Computed values

formula; system; functional; remark; shortest bond from adsorbate Rh to surface Rh [Å]; shortest bond from adsorbate Cl to surface Rh [Å]; longest Rh-C bond length within the adsorbate [Å]; C-O bond length within the adsorbate [Å]; Rh-Cl bond length within the adsorbate [Å]
RhCl(CO)₂ on the (111) surface of rhodium precovered with 9.9 oxygen atoms per nm²; 1.01 nm² of surface per periodic cell; rev-vdW-DF2; "the layer rearranges into a higher form than its reference, and a lower one may exist; the search may have missed a lower arrangement of the layer"; 2.85; 2.38; 1.87; 1.15; 2.37